First-principles data

amorphous-phase HfOF2, reaction Hf* + pyridine(g) → Hf(py)* (py = pyridine) at a top Hf atom (originally bonded to 6 F), A = 1.39 nm² per surface cell / RPBE//r²SCAN+rVV10 (remark: not checked against measurements; a state may be metastable; one site of one small amorphous model) / ligand uptake energy (negative = exothermic) -0.41 eV
hexacoordinate site on the (01-12) face of GaF3, reaction Ga(HCOO)2* + F* + HCOOH(g) → Ga(HCOO)3* + HF(g) at a top Ga atom (originally bonded to 6 F), A = 2.01 nm² per surface cell / ωB97M-V//r²SCAN+rVV10 (remark: not checked against measurements; a state may be metastable) / ligand uptake energy (negative = exothermic) -0.01 eV
SnF4 (001), reaction Sn(NH2)2* + F* + NH3(g) → Sn(NH2)3* + HF(g) at a top Sn atom (originally bonded to 6 F), A = 1.65 nm² per surface cell / RPBE//r²SCAN+rVV10 (remark: not checked against measurements) / ligand uptake energy (negative = exothermic) 0.13 eV
fivefold site of ScF3(100), reaction Sc* + CH3CN(g) → Sc(CH3CN)* at a top Sc atom (originally bonded to 5 F), A = 1.62 nm² per surface cell / RPBE//r²SCAN+rVV10 (remark: not checked against measurements; includes a rearrangement of the surface) / ligand uptake energy (negative = exothermic) -0.88 eV